* (10-10)-oriented tysonite-type BiF3 surface, F-terminated, with BiF, F, F and BiF beneath: r2SCAN meta-GGA out-of-plane displacement of outer fluorine atoms (positive away from the slab centre) 0.38 Å
* InGeS3 (C2/m), (20-1) surface, ending in S over InS: r2SCAN+rVV10 out-of-plane displacement of outer sulfur atoms (positive away from the slab centre) -0.12 Å